Computed values

| crystal | space group | method | lightness (L*) | CIE 1976 a* coordinate | CIELAB b* (+ yellow, − blue) | CIELAB chroma |
|---|---|---|---|---|---|---|
| Ba2Au3ZnBi4 | P-4m2, no. 115 | r²SCAN+rVV10 | 76 | 0.00 | 0.00 | 1 |
| LaAgAuGe2 | I-4m2, no. 119 | DFT-r2SCAN | 76 | -3 | 0.00 | 3 |